Calculations on InAlAs2 (R3m) with r2SCAN+rVV10 and r2SCAN yield a largest thickness-shear coupling k² of 0.1 %, a maximum effective transverse piezoelectric coefficient e_31,f of 0.06 C/m² and an energy harvesting figure of merit in the optimum orientation of 0 GPa.
Calculations on MgSiAsP (I2_12_12_1, orthorhombic) with r²SCAN yield a largest thickness-shear coupling k² of 0.8 %, a maximum effective transverse piezoelectric coefficient e_31,f of 0.25 C/m² and an energy harvesting figure of merit in the optimum orientation of 0.65 GPa.
With r²SCAN, we obtain for ZnCuYAs2 (P3m1, trigonal) a largest thickness-shear coupling k² of 4.5 %, a maximum effective transverse piezoelectric coefficient e_31,f of 0.71 C/m² and an energy harvesting figure of merit in the optimum orientation of 2.1 GPa.
Calculations on ordered MgSn0.5Ge0.5P2 (I-4, tetragonal) with r²SCAN yield a largest thickness-shear coupling k² of 0.4 %, a maximum effective transverse piezoelectric coefficient e_31,f of 0.14 C/m² and an energy harvesting figure of merit in the optimum orientation of 0.2 GPa.